{"compound": "(001)-oriented BaIrGe surface", "space_group": "P213", "system": "10.1-Å-thick slab", "method": "DFT (r2SCAN)", "nearest-neighbor distance averaged over all atoms [Å]": 2.604, "vertical distance between the film's topmost and bottommost nuclei [Å]": 9.000, "shortest interatomic distance [Å]": 2.323}
{"compound": "(100)-oriented ScAl2Si surface", "space_group": "I-4m2", "system": "5.8-Å-thick slab", "method": "DFT (r2SCAN)", "nearest-neighbor distance averaged over all atoms [Å]": 2.702, "vertical distance between the film's topmost and bottommost nuclei [Å]": 4.237, "shortest interatomic distance [Å]": 2.618}